Simulation summary

formula  space group  functional  result
MgZrZn4  P6/mmm  DFT (r2SCAN)  Im ε$_{inter}$ at ħω = 3 eV 17; Im ε$_{inter}$ at ħω = 5 eV 12
Mg$_4$Ca$_5$  I4/mmm, tetragonal  DFT (r2SCAN)  Im ε$_{inter}$ at ħω = 3 eV 3.8; Im ε$_{inter}$ at ħω = 5 eV 2.3
RuCaSi$_3$  I4mm, tetragonal  DFT (r2SCAN)  Im ε$_{inter}$ at ħω = 3 eV 10; Im ε$_{inter}$ at ħω = 5 eV 7.9
Pd$_9$Mg$_2$La  P4/mmm, tetragonal  DFT (r2SCAN)  Im ε$_{inter}$ at ħω = 0.5 eV 54; Im ε$_{inter}$ at ħω = 0.75 eV 32; Im ε$_{inter}$ at ħω = 1 eV 27; Im ε$_{inter}$ at ħω = 1.25 eV 20; Im ε$_{inter}$ at ħω = 1.5 eV 20; Im ε$_{inter}$ at ħω = 2 eV 17
Sn$_4$Ag$_2$Y$_3$  C2/m, monoclinic  DFT (r2SCAN)  Im ε$_{inter}$ at ħω = 3 eV 18; Im ε$_{inter}$ at ħω = 5 eV 7.2
MgTi2Pt4Zn  R-3m  DFT (r2SCAN)  Im ε$_{inter}$ at ħω = 0.5 eV 80; Im ε$_{inter}$ at ħω = 0.75 eV 49; Im ε$_{inter}$ at ħω = 1 eV 22; Im ε$_{inter}$ at ħω = 1.25 eV 18; Im ε$_{inter}$ at ħω = 1.5 eV 14; Im ε$_{inter}$ at ħω = 2 eV 13
Al$_2$ZrSc$_3$  P4/mmm, tetragonal  DFT (r2SCAN)  Im ε$_{inter}$ at ħω = 0.5 eV 43; Im ε$_{inter}$ at ħω = 0.75 eV 34; Im ε$_{inter}$ at ħω = 1 eV 34; Im ε$_{inter}$ at ħω = 1.25 eV 29; Im ε$_{inter}$ at ħω = 1.5 eV 24; Im ε$_{inter}$ at ħω = 2 eV 23
Ga$_5$Au$_3$Sr$_2$  Ibam, orthorhombic  DFT (r2SCAN)  Im ε$_{inter}$ at ħω = 3 eV 7.6; Im ε$_{inter}$ at ħω = 5 eV 5.7
AlMnAu$_2$  Fm$\bar{3}$m, cubic  DFT (r2SCAN)  Im ε$_{inter}$ at ħω = 3 eV 11; Im ε$_{inter}$ at ħω = 5 eV 6.7
Ca5MgIn4  P4/mmm  DFT (r2SCAN)  Im ε$_{inter}$ at ħω = 3 eV 7.3; Im ε$_{inter}$ at ħω = 5 eV 4.1
AlAuCu$_2$  I4/mmm, tetragonal  DFT (r2SCAN)  Im ε$_{inter}$ at ħω = 3 eV 11; Im ε$_{inter}$ at ħω = 5 eV 7.5
ScZn2In  Amm2  DFT (r2SCAN)  Im ε$_{inter}$ at ħω = 0.5 eV 42; Im ε$_{inter}$ at ħω = 0.75 eV 37; Im ε$_{inter}$ at ħω = 1 eV 40; Im ε$_{inter}$ at ħω = 1.25 eV 36; Im ε$_{inter}$ at ħω = 1.5 eV 29; Im ε$_{inter}$ at ħω = 2 eV 21
BiSn$_4$La$_3$  I4/mcm, tetragonal  DFT (r2SCAN)  Im ε$_{inter}$ at ħω = 3 eV 17; Im ε$_{inter}$ at ħω = 5 eV 8.0
Zn$_2$Ni$_6$Ca$_3$  Im$\bar{3}$m, cubic  DFT (r2SCAN)  Im ε$_{inter}$ at ħω = 3 eV 10; Im ε$_{inter}$ at ħω = 5 eV 3.9
Fe4Rh  R-3m  DFT (r2SCAN)  Im ε$_{inter}$ at ħω = 3 eV 18; Im ε$_{inter}$ at ħω = 5 eV 6.7
GaHgMg$_2$Li$_4$  P$\bar{4}$m2, tetragonal  DFT (r2SCAN)  Im ε$_{inter}$ at ħω = 0.5 eV 76; Im ε$_{inter}$ at ħω = 0.75 eV 46; Im ε$_{inter}$ at ħω = 1 eV 17; Im ε$_{inter}$ at ħω = 1.25 eV 9.0; Im ε$_{inter}$ at ħω = 1.5 eV 5.3; Im ε$_{inter}$ at ħω = 2 eV 2.4
MgNi2P  Cmcm  DFT (r2SCAN)  Im ε$_{inter}$ at ħω = 3 eV 8.6; Im ε$_{inter}$ at ħω = 5 eV 6.4
RhMg$_3$La  P2$_1$/m, monoclinic  DFT (r2SCAN)  Im ε$_{inter}$ at ħω = 0.5 eV 83; Im ε$_{inter}$ at ħω = 0.75 eV 65; Im ε$_{inter}$ at ħω = 1 eV 55; Im ε$_{inter}$ at ħω = 1.25 eV 38; Im ε$_{inter}$ at ħω = 1.5 eV 25; Im ε$_{inter}$ at ħω = 2 eV 17
Ba2Pt3Sn4Ge  P-4m2  DFT (r2SCAN)  Im ε$_{inter}$ at ħω = 3 eV 9.4; Im ε$_{inter}$ at ħω = 5 eV 7.2
ZnRhSrGe$_2$  I$\bar{4}$m2, tetragonal  DFT (r2SCAN)  Im ε$_{inter}$ at ħω = 0.5 eV 55; Im ε$_{inter}$ at ħω = 0.75 eV 31; Im ε$_{inter}$ at ħω = 1 eV 18; Im ε$_{inter}$ at ħω = 1.25 eV 11; Im ε$_{inter}$ at ħω = 1.5 eV 10; Im ε$_{inter}$ at ħω = 2 eV 8.5
titanium monofluoride (TiF)  R$\bar{3}$m, rhombohedral  r2SCAN+U+rVV10  Im ε$_{inter}$ at ħω = 0.5 eV 9.6; Im ε$_{inter}$ at ħω = 0.75 eV 6.7; Im ε$_{inter}$ at ħω = 1 eV 5.4; Im ε$_{inter}$ at ħω = 1.25 eV 4.8; Im ε$_{inter}$ at ħω = 1.5 eV 5.3; Im ε$_{inter}$ at ħω = 2 eV 13
CuNi$_6$Fe  P$\bar{6}$m2, hexagonal  DFT (r2SCAN)  Im ε$_{inter}$ at ħω = 3 eV 12; Im ε$_{inter}$ at ħω = 5 eV 5.3
NiMoP$_8$  P$\bar{3}$1c, trigonal  DFT (r2SCAN)  Im ε$_{inter}$ at ħω = 0.5 eV 23; Im ε$_{inter}$ at ħω = 0.75 eV 25; Im ε$_{inter}$ at ħω = 1 eV 34; Im ε$_{inter}$ at ħω = 1.25 eV 27; Im ε$_{inter}$ at ħω = 1.5 eV 28; Im ε$_{inter}$ at ħω = 2 eV 22
Sn$_3$ZnIr$_4$Sr$_2$  P$\bar{4}$m2, tetragonal  DFT (r2SCAN)  Im ε$_{inter}$ at ħω = 0.5 eV 63; Im ε$_{inter}$ at ħω = 0.75 eV 43; Im ε$_{inter}$ at ħω = 1 eV 34; Im ε$_{inter}$ at ħω = 1.25 eV 26; Im ε$_{inter}$ at ħω = 1.5 eV 24; Im ε$_{inter}$ at ħω = 2 eV 20